According to RPBE ΔSCF on r²SCAN+rVV10 geometries, a surface Ta atom (bonded to 5 N, and to F of the adsorbate; 0.5 Å below the adsorbate-free surface's top heavy atom) beside reacted HF (split into F (on Ta) and H (on Ta)) on uncovered, distorted (100) face of TaN in its cubic phase (coverage = 0.65/nm2) (remark: its lab check passed, but had no case like this; the thin slab distorts; the surface is metastable, as it has a lower form; the slab is probably too thin, so it may be 0.4 eV off; other products may be lower) has a core-level Ta 4f7/2 binding-energy shift (relative to the substrate's own line) of 0.25 eV.
At the HSE06 ΔSCF on r²SCAN+rVV10 geometries level, a surface Ta atom (bonded to 6 O; 2.8 Å below the surface's top heavy atom; one of 3 alike) of Ta2O5 (amorphous, 4.7 surface OH per nm²) (remark: its lab check passed, but had no case like this; one small patch, and a learned potential made the glass; the surface is metastable, as it has a lower form; less sure for a transition metal in a compound) shows a core-level Ta 4f7/2 binding-energy shift (relative to the substrate's own line) of -0.22 eV.
At the r²SCAN ΔSCF on r²SCAN+rVV10 geometries level, a Ta atom (bonded to 5 F, and to Si of the surface) of intact adsorbed TaF5 on adsorbate-free Si(100) with buckled Si-Si dimers in a p(2×2) arrangement (coverage = 0.85/nm2) (remark: not checked against measurements; partly dissociated, with a bond stretched by over 18%; less sure, as electrons probably drifted into a level that the hole pulls down; less sure for a transition metal in a compound) shows a core-level Ta 4f7/2 binding-energy shift (relative to Ta bonded to 5 F in gaseous TaF5) of -3.84 eV and a final-state (screening) part of the Ta 4f7/2 shift (relative to Ta bonded to 5 F in gaseous TaF5) of -3.34 eV.
At the r²SCAN ΔSCF on r²SCAN+rVV10 geometries level, a Ta atom (in a molecule with no bond to the surface; bonded to 5 N) of intact adsorbed Ta(NMe2)5 on SiO2 (amorphous, 4.1 surface OH per nm²) (coverage = 0.69/nm2) (remark: not checked against measurements; one small patch, and a learned potential made the glass; the surface is metastable, as it has a lower form; at best metastable, as a reacted form is lower; less sure for a transition metal in a compound) shows a core-level Ta 4f7/2 binding-energy shift (relative to Ta bonded to 5 N in gaseous Ta(NMe2)5) of 0.08 eV, an initial-state part of the Ta 4f7/2 shift (relative to Ta bonded to 5 N in gaseous Ta(NMe2)5) of 0.67 eV and a final-state (screening) part of the Ta 4f7/2 shift (relative to Ta bonded to 5 N in gaseous Ta(NMe2)5) of -0.59 eV.
According to r²SCAN ΔSCF on r²SCAN+rVV10 geometries, a Ta atom (bonded to 5 N, and to 4 Mo of the surface) of intact adsorbed Ta(NMe2)5 on uncovered (110) face of molybdenum (coverage = 0.89/nm2) (remark: not checked against measurements; partly dissociated, with a bond stretched by over 18%; at best metastable, as a reacted form is lower; less sure for a transition metal in a compound) has a core-level Ta 4f7/2 binding-energy shift (relative to Ta bonded to 5 N in gaseous Ta(NMe2)5, after adding the adsorbate-free surface's work function) of -0.91 eV, an initial-state part of the Ta 4f7/2 shift (relative to Ta bonded to 5 N in gaseous Ta(NMe2)5, after adding the adsorbate-free surface's work function) of 1.72 eV and a final-state (screening) part of the Ta 4f7/2 shift (relative to Ta bonded to 5 N in gaseous Ta(NMe2)5, after adding the adsorbate-free surface's work function) of -2.63 eV.
According to HSE06 ΔSCF on r²SCAN+rVV10 geometries, a Ta atom (in Cl4Ta; bonded to 4 Cl, and to 3 O of the surface) of the adsorbed product of the step O-H* + TaCl5 → O-TaCl4* + HCl on hydroxyl-terminated α-Al2O3(0001) at a bridging OH coverage of 15.3 nm⁻² (coverage = 0.73/nm2) (remark: not checked against measurements; the product may have lower forms; less sure for a transition metal in a compound) has a core-level Ta 4f7/2 binding-energy shift (relative to Ta bonded to 5 Cl in gaseous TaCl5) of -2.95 eV.
At the r²SCAN ΔSCF on r²SCAN+rVV10 geometries level, a Ta atom (bonded to 5 N) of gaseous pentakis(dimethylamido)tantalum (Ta(NMe2)5) (single molecule in vacuum) (remark: its lab check passed, but lacked some of these elements; less sure for a transition metal in a compound) shows a core-level Ta 4f7/2 binding-energy shift (relative to Ta bonded to 5 Cl in gaseous TaCl5) of -4.47 eV, an initial-state part of the Ta 4f7/2 shift (relative to Ta bonded to 5 Cl in gaseous TaCl5) of -4.01 eV and a final-state (screening) part of the Ta 4f7/2 shift (relative to Ta bonded to 5 Cl in gaseous TaCl5) of -0.46 eV.
According to r²SCAN ΔSCF on r²SCAN+rVV10 geometries, a Ta atom (in Cl4Ta; bonded to 4 Cl, and to 3 Ir of the surface) of the adsorbed product of the step TaCl5 → TaCl4* + Cl* on uncovered (111) face of iridium (coverage = 0.98/nm2) (remark: not checked against measurements; the product may have lower forms; less sure for a transition metal in a compound) has a core-level Ta 4f7/2 binding-energy shift (relative to Ta bonded to 5 Cl in gaseous TaCl5, after adding the adsorbate-free surface's work function) of -3.81 eV, an initial-state part of the Ta 4f7/2 shift (relative to Ta bonded to 5 Cl in gaseous TaCl5, after adding the adsorbate-free surface's work function) of -0.82 eV and a final-state (screening) part of the Ta 4f7/2 shift (relative to Ta bonded to 5 Cl in gaseous TaCl5, after adding the adsorbate-free surface's work function) of -2.99 eV.
At the r²SCAN ΔSCF on r²SCAN+rVV10 geometries level, a Ta atom (bonded to 5 Cl, and to N of the surface) of intact adsorbed TaCl5 on amorphous Si3N4 bearing 4.3 NH2 groups and 4.3 NH groups per square nanometer (coverage = 0.86/nm2) (remark: not checked against measurements; one small patch, and a learned potential made the glass; the surface is metastable, as it has a lower form; a bond of the surface opens; less sure, as electrons probably drifted into a level that the hole pulls down; less sure for a transition metal in a compound) shows a core-level Ta 4f7/2 binding-energy shift (relative to Ta bonded to 5 Cl in gaseous TaCl5) of -3.46 eV and a final-state (screening) part of the Ta 4f7/2 shift (relative to Ta bonded to 5 Cl in gaseous TaCl5) of -1.36 eV.
According to RPBE ΔSCF on r²SCAN+rVV10 geometries, a Ta atom (in C8H24N4Ta; bonded to 4 N, and to 2 W of the surface) of reacted Ta(NMe2)5 (split into C8H24N4Ta (on W) and C2H6N (on W)) on uncovered (110) face of tungsten (coverage = 0.88/nm2) (remark: not checked against measurements; other products may be lower; less sure for a transition metal in a compound) has a core-level Ta 4f7/2 binding-energy shift (relative to Ta bonded to 5 N in gaseous Ta(NMe2)5, after adding the adsorbate-free surface's work function) of -1.05 eV.
According to r²SCAN ΔSCF on r²SCAN+rVV10 geometries, a Ta atom (bonded to 5 Cl, and to Al of the surface) of intact adsorbed TaCl5 on bare RuAl (110) substrate (coverage = 1.00/nm2) (remark: not checked against measurements; at best metastable, as a reacted form is lower; less sure for a transition metal in a compound) has a core-level Ta 4f7/2 binding-energy shift (relative to Ta bonded to 5 Cl in gaseous TaCl5, after adding the adsorbate-free surface's work function) of -4.61 eV, an initial-state part of the Ta 4f7/2 shift (relative to Ta bonded to 5 Cl in gaseous TaCl5, after adding the adsorbate-free surface's work function) of -1.39 eV and a final-state (screening) part of the Ta 4f7/2 shift (relative to Ta bonded to 5 Cl in gaseous TaCl5, after adding the adsorbate-free surface's work function) of -3.22 eV.
According to RPBE ΔSCF on r²SCAN+rVV10 geometries, a Ta atom (bonded to 5 N) of intact adsorbed Ta(NMe2)5 on clean CoSi2(111) surface with Si–Co–Si trilayer termination (coverage = 0.91/nm2) (remark: not checked against measurements; at best metastable, as a reacted form is lower; less sure for a transition metal in a compound) has a core-level Ta 4f7/2 binding-energy shift (relative to Ta bonded to 5 N in gaseous Ta(NMe2)5, after adding the adsorbate-free surface's work function) of 0.65 eV.